monoclinic HfO2 (P21/c), H on O's site, on the 4e site with 3 Hf + 1 O neighbours at a mean 2.19 Å, with the pure elements as reservoirs
functional: r2SCAN with HSE06 band edges
remark: not checked against measurements
defect formation energy E^f for a mid-gap Fermi level: 4.07 eV
q minimizing the formation energy E$_{f}$(q) at E$_{F}$ = E$_{g}$/2 above the VBM: 1 e

w-aluminum nitride, interstitial Ti atom, with the pure elements as reservoirs
functional: rev-vdW-DF2 with HSE06 band edges
remark: a lower state may be missing; not checked against measurements
defect formation energy E^f for a mid-gap Fermi level: 6.10 eV
q minimizing the formation energy E$_{f}$(q) at E$_{F}$ = E$_{g}$/2 above the VBM: 2 e

tetragonal GeSi$_{3}$ (P$\bar{4}$m2), substitutional H impurity at the Ge site, an ordered alloy, with the pure elements as reservoirs
functional: r2SCAN with HSE06 band edges
remark: not checked against measurements
defect formation energy E^f for a mid-gap Fermi level: 3.21 eV
q minimizing the formation energy E$_{f}$(q) at E$_{F}$ = E$_{g}$/2 above the VBM: 0.00 e

quartz-type germania, interstitial Ti atom, with the pure elements as reservoirs
functional: rev-vdW-DF2 with HSE06 band edges
remark: a lower state may be missing; not checked against measurements
defect formation energy E^f for a mid-gap Fermi level: -4.25 eV
q minimizing the formation energy E$_{f}$(q) at E$_{F}$ = E$_{g}$/2 above the VBM: 2 e

alpha-silicon nitride (P31c), substitutional Fe impurity at the Si site, on the 6c site with 4 N neighbours at a mean 1.74 Å, with the pure elements as reservoirs
functional: rev-vdW-DF2 with HSE06 band edges
remark: not checked against measurements
defect formation energy E^f for a mid-gap Fermi level: 3.85 eV
q minimizing the formation energy E$_{f}$(q) at E$_{F}$ = E$_{g}$/2 above the VBM: -1 e

rhombohedral indium gallium zinc oxide (R3m), substitutional Cr impurity at the Ga site, with the pure elements as reservoirs
functional: HSE06
remark: a hybrid suits this metal reservoir poorly; not checked against measurements
defect formation energy E^f for a mid-gap Fermi level: -0.12 eV
q minimizing the formation energy E$_{f}$(q) at E$_{F}$ = E$_{g}$/2 above the VBM: 1 e
defect formation energy of the +2 charge state for E$_{F}$ at the valence band edge: -1.81 eV
defect formation energy of the +1 charge state for E$_{F}$ at the valence band edge: -1.64 eV
defect formation energy of the 0 charge state for E$_{F}$ at the valence band edge: -0.04 eV

orthorhombic tantalum(V) nitride (Cmcm), substitutional W impurity at the Ta site, on the 8f site with 6 N neighbours at a mean 2.09 Å, with the pure elements as reservoirs
functional: rev-vdW-DF2 with HSE06 band edges
remark: not checked against measurements
defect formation energy E^f for a mid-gap Fermi level: 1.66 eV
q minimizing the formation energy E$_{f}$(q) at E$_{F}$ = E$_{g}$/2 above the VBM: 1 e

monoclinic zirconium dioxide (P2$_{1}$/c), substitutional Ir impurity at the Zr site, with the pure elements as reservoirs
functional: HSE06
remark: a hybrid suits this metal reservoir poorly; not checked against measurements
defect formation energy E^f for a mid-gap Fermi level: 10.07 eV
q minimizing the formation energy E$_{f}$(q) at E$_{F}$ = E$_{g}$/2 above the VBM: -1 e
defect formation energy of the +3 charge state for E$_{F}$ at the valence band edge: 7.16 eV
defect formation energy of the +2 charge state for E$_{F}$ at the valence band edge: 7.23 eV
defect formation energy of the +1 charge state for E$_{F}$ at the valence band edge: 8.38 eV
defect formation energy of the 0 charge state for E$_{F}$ at the valence band edge: 10.10 eV

zincblende aluminium phosphide, substitutional Co impurity at the Al site, with the pure elements as reservoirs
functional: r2SCAN with HSE06 band edges
remark: not checked against measurements
defect formation energy E^f for a mid-gap Fermi level: 2.21 eV
q minimizing the formation energy E$_{f}$(q) at E$_{F}$ = E$_{g}$/2 above the VBM: -1 e

wurtzite cadmium sulphide, interstitial Cr atom, with the pure elements as reservoirs
functional: HSE06
remark: a lower state may be missing; a hybrid suits this metal reservoir poorly; not checked against measurements
defect formation energy E^f for a mid-gap Fermi level: 0.44 eV
q minimizing the formation energy E$_{f}$(q) at E$_{F}$ = E$_{g}$/2 above the VBM: 2 e
defect formation energy of the +2 charge state for E$_{F}$ at the valence band edge: -1.79 eV
defect formation energy of the +1 charge state for E$_{F}$ at the valence band edge: -0.56 eV

zinc-blende GaAs (F-43m), interstitial O, with the pure elements as reservoirs
functional: r2SCAN with HSE06 band edges
remark: a lower state may be missing; not checked against measurements
defect formation energy E^f for a mid-gap Fermi level: -0.79 eV
q minimizing the formation energy E$_{f}$(q) at E$_{F}$ = E$_{g}$/2 above the VBM: 0.00 e

3R-molybdenum disulphide, substitutional Cr impurity at the Mo site, with the pure elements as reservoirs
functional: HSE06
remark: a hybrid suits this metal reservoir poorly; not checked against measurements
defect formation energy E^f for a mid-gap Fermi level: 1.74 eV
q minimizing the formation energy E$_{f}$(q) at E$_{F}$ = E$_{g}$/2 above the VBM: 0.00 e
defect formation energy of the 0 charge state for E$_{F}$ at the valence band edge: 1.74 eV
defect formation energy of the -1 charge state for E$_{F}$ at the valence band edge: 2.50 eV
defect formation energy of the -2 charge state for E$_{F}$ at the valence band edge: 3.79 eV

monoclinic BiSbTe$_{3}$ (P2/m), substitutional La impurity at the Bi site, an ordered alloy, with the pure elements as reservoirs
functional: HSE06
remark: an unsure finite-size correction; a hybrid suits this metal reservoir poorly; not checked against measurements
defect formation energy E^f for a mid-gap Fermi level: -3.49 eV
q minimizing the formation energy E$_{f}$(q) at E$_{F}$ = E$_{g}$/2 above the VBM: 0.00 e
defect formation energy of the 0 charge state for E$_{F}$ at the valence band edge: -3.49 eV

cassiterite (stannic oxide), interstitial H atom, with the pure elements as reservoirs
functional: HSE06
remark: not checked against measurements
defect formation energy E^f for a mid-gap Fermi level: -1.26 eV
q minimizing the formation energy E$_{f}$(q) at E$_{F}$ = E$_{g}$/2 above the VBM: 1 e
defect formation energy of the +1 charge state for E$_{F}$ at the valence band edge: -2.69 eV

4H-silicon carbide (P6$_{3}$mc), substitutional Sb impurity at the Si site, on the 2b site with 4 C neighbours at a mean 1.89 Å, with the pure elements as reservoirs
functional: r2SCAN with HSE06 band edges
remark: not checked against measurements
defect formation energy E^f for a mid-gap Fermi level: 3.64 eV
q minimizing the formation energy E$_{f}$(q) at E$_{F}$ = E$_{g}$/2 above the VBM: 1 e

2H-WS2 (P63/mmc), H on S's site, with the pure elements as reservoirs
functional: r2SCAN+rVV10 with HSE06 band edges
remark: not checked against measurements
defect formation energy E^f for a mid-gap Fermi level: 3.05 eV
q minimizing the formation energy E$_{f}$(q) at E$_{F}$ = E$_{g}$/2 above the VBM: 0.00 e

rhombohedral LN (R3c), substitutional Ti impurity at the Li site, with the pure elements as reservoirs
functional: rev-vdW-DF2 with HSE06 band edges
remark: not checked against measurements
defect formation energy E^f for a mid-gap Fermi level: -4.23 eV
q minimizing the formation energy E$_{f}$(q) at E$_{F}$ = E$_{g}$/2 above the VBM: 3 e

zinc-blende BP (F-43m), O on P's site, with the pure elements as reservoirs
functional: HSE06
remark: not checked against measurements
defect formation energy E^f for a mid-gap Fermi level: 1.59 eV
q minimizing the formation energy E$_{f}$(q) at E$_{F}$ = E$_{g}$/2 above the VBM: 0.00 e
defect formation energy of the +1 charge state for E$_{F}$ at the valence band edge: 0.82 eV
defect formation energy of the 0 charge state for E$_{F}$ at the valence band edge: 1.59 eV
defect formation energy of the -1 charge state for E$_{F}$ at the valence band edge: 3.41 eV

rutile TiO2 (P42/mnm), Pd on Ti's site, with the pure elements as reservoirs
functional: rev-vdW-DF2 with HSE06 band edges
remark: not checked against measurements
defect formation energy E^f for a mid-gap Fermi level: 8.41 eV
q minimizing the formation energy E$_{f}$(q) at E$_{F}$ = E$_{g}$/2 above the VBM: 0.00 e

monoclinic arsenic selenide, substitutional Na impurity at the As site, on the 4e site with 3 Se neighbours at a mean 2.42 Å, with the pure elements as reservoirs
functional: rev-vdW-DF2 with HSE06 band edges
remark: not converged with the cell's size; not checked against measurements
defect formation energy E^f for a mid-gap Fermi level: -0.61 eV
q minimizing the formation energy E$_{f}$(q) at E$_{F}$ = E$_{g}$/2 above the VBM: 0.00 e

zincblende indium(III) antimonide (F$\bar{4}$3m), substitutional Cu impurity at the In site, with the pure elements as reservoirs
functional: r2SCAN+rVV10 with HSE06 band edges
remark: an unsure finite-size correction; not checked against measurements
defect formation energy E^f for a mid-gap Fermi level: 1.75 eV
q minimizing the formation energy E$_{f}$(q) at E$_{F}$ = E$_{g}$/2 above the VBM: -1 e

Aurivillius-phase SrBi2Ta2O9 (Cmc21), Sn on Bi's site, with the pure elements as reservoirs
functional: HSE06
remark: not checked against measurements
defect formation energy E^f for a mid-gap Fermi level: -0.33 eV
q minimizing the formation energy E$_{f}$(q) at E$_{F}$ = E$_{g}$/2 above the VBM: 1 e
defect formation energy of the +1 charge state for E$_{F}$ at the valence band edge: -2.22 eV
defect formation energy of the -1 charge state for E$_{F}$ at the valence band edge: 2.77 eV

monoclinic tungsten(VI) oxide (P2$_{1}$/c), substitutional As impurity at the W site, with the pure elements as reservoirs
functional: rev-vdW-DF2 with HSE06 band edges
remark: not checked against measurements
defect formation energy E^f for a mid-gap Fermi level: 6.43 eV
q minimizing the formation energy E$_{f}$(q) at E$_{F}$ = E$_{g}$/2 above the VBM: -1 e

FeSi-type ruthenium monosilicide (P2$_{1}$3), interstitial Cu atom, with the pure elements as reservoirs
functional: HSE06
remark: an unsure finite-size correction; a lower state may be missing; not checked against measurements
defect formation energy E^f for a mid-gap Fermi level: 3.76 eV
q minimizing the formation energy E$_{f}$(q) at E$_{F}$ = E$_{g}$/2 above the VBM: 1 e
defect formation energy of the +1 charge state for E$_{F}$ at the valence band edge: 3.38 eV
defect formation energy of the 0 charge state for E$_{F}$ at the valence band edge: 3.83 eV

B4C (Cm), N on C's site, on the 2a site with 4 B neighbours at a mean 1.56 Å, with the pure elements as reservoirs
functional: rev-vdW-DF2 with HSE06 band edges
remark: not checked against measurements
defect formation energy E^f for a mid-gap Fermi level: -0.38 eV
q minimizing the formation energy E$_{f}$(q) at E$_{F}$ = E$_{g}$/2 above the VBM: 1 e

alpha-quartz silicon dioxide (P3$_{2}$21), substitutional Ir impurity at the Si site, with the pure elements as reservoirs
functional: rev-vdW-DF2 with HSE06 band edges
remark: not converged with the cell's size; not checked against measurements
defect formation energy E^f for a mid-gap Fermi level: 9.93 eV
q minimizing the formation energy E$_{f}$(q) at E$_{F}$ = E$_{g}$/2 above the VBM: 0.00 e

sinoite (disilicon dinitride oxide), interstitial Mo atom, with the pure elements as reservoirs
functional: HSE06
remark: a lower state may be missing; a hybrid suits this metal reservoir poorly; not checked against measurements
defect formation energy E^f for a mid-gap Fermi level: 5.59 eV
q minimizing the formation energy E$_{f}$(q) at E$_{F}$ = E$_{g}$/2 above the VBM: 1 e
defect formation energy of the +3 charge state for E$_{F}$ at the valence band edge: -1.16 eV
defect formation energy of the +2 charge state for E$_{F}$ at the valence band edge: -0.37 eV
defect formation energy of the +1 charge state for E$_{F}$ at the valence band edge: 2.29 eV
defect formation energy of the 0 charge state for E$_{F}$ at the valence band edge: 6.40 eV

cubic boron arsenide (F$\bar{4}$3m), substitutional La impurity at the B site, with the pure elements as reservoirs
functional: rev-vdW-DF2 with HSE06 band edges
remark: not converged with the cell's size; not checked against measurements
defect formation energy E^f for a mid-gap Fermi level: 5.06 eV
q minimizing the formation energy E$_{f}$(q) at E$_{F}$ = E$_{g}$/2 above the VBM: 0.00 e

monoclinic InAl$_{7}$N$_{8}$ (indium aluminum nitride) (Cm), substitutional Cr impurity at the Al site, an ordered alloy, on the 4b site with 4 N neighbours at a mean 1.89 Å, with the pure elements as reservoirs
functional: rev-vdW-DF2 with HSE06 band edges
remark: not checked against measurements
defect formation energy E^f for a mid-gap Fermi level: 2.84 eV
q minimizing the formation energy E$_{f}$(q) at E$_{F}$ = E$_{g}$/2 above the VBM: 1 e

alpha-germanium monotelluride (R3m), interstitial N atom, with the pure elements as reservoirs
functional: r2SCAN+rVV10 with HSE06 band edges
remark: a lower state may be missing; not checked against measurements
defect formation energy E^f for a mid-gap Fermi level: 1.61 eV
q minimizing the formation energy E$_{f}$(q) at E$_{F}$ = E$_{g}$/2 above the VBM: -1 e

cubic indium(III) arsenide (F$\bar{4}$3m), substitutional Zn impurity at the In site, with the pure elements as reservoirs
functional: rev-vdW-DF2 with HSE06 band edges
remark: not checked against measurements
defect formation energy E^f for a mid-gap Fermi level: 0.39 eV
q minimizing the formation energy E$_{f}$(q) at E$_{F}$ = E$_{g}$/2 above the VBM: -1 e

periclase (magnesia), interstitial Co atom, with the pure elements as reservoirs
functional: HSE06
remark: a lower state may be missing; a hybrid suits this metal reservoir poorly; not checked against measurements
defect formation energy E^f for a mid-gap Fermi level: 6.91 eV
q minimizing the formation energy E$_{f}$(q) at E$_{F}$ = E$_{g}$/2 above the VBM: 1 e
defect formation energy of the +3 charge state for E$_{F}$ at the valence band edge: 0.58 eV
defect formation energy of the +2 charge state for E$_{F}$ at the valence band edge: 0.99 eV
defect formation energy of the +1 charge state for E$_{F}$ at the valence band edge: 3.64 eV
defect formation energy of the 0 charge state for E$_{F}$ at the valence band edge: 8.67 eV